Computed values

(112̄0) hexagonal HfWN₂ surface [P6̄m2, #187], 8.8 Å film / revPBE / vacuum work function 3.74 eV
tetragonal LiOH (lithium hydroxide) [P4/nmm, #129], ultrathin sheet, 4 layers / r2SCAN+D4 / EA 0.58 eV
Ni8Ag2Cu2Sn3Sb [I4/mmm] / PBEsol / density 9.934 g/cm³ / mean NN distance 2.555 angstrom / cell parameter a 5.900 angstrom / unit cell dimension c 12.39 angstrom / average distance d_avg from Sn to the 8 nearest atoms 2.629 angstrom / average distance d_avg from Sb to the 8 nearest atoms 2.513 angstrom
β-Si3N4 [P63/m], (0001) surface, 5.9 Å film / HSEsol / computed lowest direct band-gap energy E_dir 3.538 eV [lab value: bulk Si3N4 (γ, spinel, Fd-3m): band gap 5.05 eV (direct)]
rhombohedral ordered Hf₀.₅Ti₀.₅C [R3̄m, #166], Mg_Ti, 1 in 7 / PBE / mean density of states in a window of roughly ±0.4 eV centred on EF 0.245 states/eV per atom
cubic AuBe [P2₁3, #198] / PBEsol / formation energy from the elements -0.21 eV/atom
TiSSe, neutral Se vacancy in a sheet, 36-atom cell, from the pure elements / PBEsol (remark: doubtful: it includes the strain energy of another functional's geometry) / formation energy 1.43 eV
CdI2-type MgBr2 [P-3m1], S substituting for Br, under -0.5% of biaxial strain in the (0001) plane, 1 in 18 / HSE06 / computed widest band gap in the vicinity of the Fermi level 3.562 eV / computed gap between the highest occupied and lowest unoccupied levels 1.961 eV / total spin magnetic moment of the cell 1 Bohr magnetons / highest spin moment of any atom 0.495 Bohr magnetons [lab value: undoped MgBr2 (P-3m1): band gap 8.2 eV]
monoclinic ordered Sn₀.₅Si₀.₅O₂ [Pc, #7] / PBEsol / G_VRH 14.01 GPa / Hill-averaged Young's modulus 31.16 GPa / νH 0.112
fluorite SrF2 [Fm-3m], (110) surface, 6.0 Å film / PBEsol / ionisation energy 6.24 eV [lab value: SrF2 (Fm-3m): ionisation energy 10.96 eV (printed as work function, Fermi energy plus half the gap)]
Ge5C [P3m1], (11-20) surface, 3.8 Å film / LDA / computed lowest direct band-gap energy E_dir 0.679 eV
monoclinic WTeMo₂O₁₂ [Cm, #8] / PBE / me* 0.59 mₑ
A15 Nb3Ge [Pm-3n], Sb substituting for Ge, 25% Sb / PBEsol (remark: doubtful) / mean density of states in a window of roughly ±0.4 eV centred on EF 0.901 states/eV per atom
2H-silicon carbide [P6₃mc, #186], Al_Si, under -0.75% of biaxial strain in the (0001) plane, 1 in 18 / PBEsol / cell parameter a 3.052 angstrom / unit cell dimension c 5.085 angstrom / ⟨d⟩ from the doped site to its 4 NNs 1.971 angstrom / per-atom volume change ΔV/V0 0.569 %
trigonal GeSSe [P3m1, #156], neutral Sᵢ, 24-atom cell, from the pure elements / PBE+D3(BJ) / formation energy 0.57 eV
α-NaFeO2-type NaInO2 [R-3m], neutral O interstitial, under +2.4% of biaxial strain in the (0001) plane (on the ordered crystal's own axes), 28-atom cell, from the pure elements / PBE+D4 (remark: doubtful: it includes the strain energy of another functional's geometry) / formation energy 1.05 eV